* YTa7O19 (No. 188), +1.5% (0001) biaxial strain, out-of-plane dimension fixed: r²SCAN average nearest-neighbor distance 1.992 Å, min. Y–1NN distance 2.415 Å, longest Y–neighbour distance in the first coordination sphere 2.653 Å
* InSiTe3, 2D sheet, in-plane εxx = εyy = +3%: HSE06 average nearest-neighbor distance 2.588 Å, thickness d from the bottommost to the topmost atom 3.684 Å, min. Te–1NN distance 2.530 Å, longest Te–neighbour distance in the first coordination sphere 2.530 Å
* Na3Ba3Sb2Bi (No. 189), applied [11-20]–[0001] shear of +1.2%: HSE06 average nearest-neighbor distance 3.386 Å, min. Bi–1NN distance 3.265 Å, longest Bi–neighbour distance in the first coordination sphere 3.603 Å
* SnO2 (P42/mnm), on the lattice of TiO2: PBEsol average nearest-neighbor distance 1.951 Å, mean Sn-site bond distance (CN = 6) 1.958 Å
* Co4Pd3Pt2 (No. 12), lattice parameters set to Co4Pd3Ni2 values: PBEsol average nearest-neighbor distance 2.473 Å, mean Pt-site bond distance (CN = 12) 2.581 Å
* IrCr2SbO8 (No. 65), under uniaxial strain of +1.5% in the [001] direction, other dimensions fixed: r²SCAN (remark: doubtful) average nearest-neighbor distance 1.962 Å, min. Cr–1NN distance 1.963 Å, longest Cr–neighbour distance in the first coordination sphere 1.996 Å
* YTaPb (P4/nmm), on the lattice of YTaGe: r²SCAN average nearest-neighbor distance 2.886 Å, mean Pb-site bond distance (CN = 9) 2.915 Å
* KO3Br (No. 11), lattice parameters set to KO3Cl values: PBEsol average nearest-neighbor distance 1.882 Å, mean Br-site bond distance (CN = 3) 1.673 Å
* Hf2Ti2IrCu (No. 123), -3.6% (001) biaxial strain, out-of-plane dimension fixed: r²SCAN average nearest-neighbor distance 2.699 Å, min. Ir–1NN distance 2.645 Å, longest Ir–neighbour distance in the first coordination sphere 2.645 Å
* W3TiC2Ge2 (No. 156), lattice parameters set to Nb3TiC2Ge2 values: r²SCAN average nearest-neighbor distance 2.301 Å, mean W-site bond distance (CN = 3) 2.158 Å
* Pb4GeSe2Te3 (No. 107), lattice parameters set to Pb4SnSe2Te3 values: HSE06 average nearest-neighbor distance 2.932 Å, mean Ge-site bond distance (CN = 6) 3.146 Å
* Mn2FePb (No. 123): PBEsol average nearest-neighbor distance 2.713 Å
* Al4SiC4 (P63mc), +2% uniaxial strain along [0001], other dimensions held: HSE06 average nearest-neighbor distance 1.952 Å, min. Al–1NN distance 1.918 Å, longest Al–neighbour distance in the first coordination sphere 2.236 Å
* Pb3MoO6 (No. 12), lattice parameters set to Ca3MoO6 values: HSE06 average nearest-neighbor distance 2.009 Å, avg. 1NN shell distance (Pb site) 2.371 Å
* Hg3Zn5S6Se2 (P3m1), +1.6% biaxial strain in the (0001) plane, other dimensions held: r²SCAN average nearest-neighbor distance 2.426 Å, min. Se–1NN distance 2.455 Å, longest Se–neighbour distance in the first coordination sphere 2.638 Å
* AlB2 (No. 191), applied [11-20]–[1-100] shear of +1.2%: r²SCAN average nearest-neighbor distance 1.938 Å, min. Al–1NN distance 2.371 Å, longest Al–neighbour distance in the first coordination sphere 2.386 Å
* MnFe5CoNi (No. 71), +3% (001) biaxial strain, out-of-plane dimension fixed: PBEsol average nearest-neighbor distance 2.473 Å, min. Fe–1NN distance 2.473 Å, longest Fe–neighbour distance in the first coordination sphere 2.473 Å
* Lu3PBi2 (No. 164), -2.25% (0001) biaxial strain, out-of-plane dimension fixed: r²SCAN average nearest-neighbor distance 2.898 Å, min. P–1NN distance 2.784 Å, longest P–neighbour distance in the first coordination sphere 2.784 Å
* LaCoSi2 (No. 63), lattice parameters set to LaCoGe2 values: r²SCAN average nearest-neighbor distance 2.547 Å, avg. 1NN shell distance (Si site) 2.393 Å
* La4NiPdN4 (No. 65), +3.6% (001) biaxial strain, out-of-plane dimension fixed: r²SCAN average nearest-neighbor distance 2.217 Å, min. Pd–1NN distance 2.140 Å, longest Pd–neighbour distance in the first coordination sphere 2.140 Å
* Pd3Sn (No. 194), lattice parameters set to Ag3Sn values: r²SCAN average nearest-neighbor distance 2.953 Å, mean Pd-site bond distance (CN = 12) 2.990 Å
* A15 Ti3Ir, under uniaxial strain of +2.25% in the [110] direction, other dimensions fixed: r²SCAN average nearest-neighbor distance 2.574 Å, min. Ir–1NN distance 2.750 Å, longest Ir–neighbour distance in the first coordination sphere 2.896 Å
* Hg3Zn2S5 (I-4m2), on the lattice of Cd3Zn2S5: r²SCAN average nearest-neighbor distance 2.424 Å, mean Hg-site bond distance (CN = 4) 2.544 Å
* MnFe3Co3Pt (No. 25), +2.4% (010) biaxial strain, out-of-plane dimension fixed: r²SCAN average nearest-neighbor distance 2.506 Å, min. Co–1NN distance 2.412 Å, longest Co–neighbour distance in the first coordination sphere 3.078 Å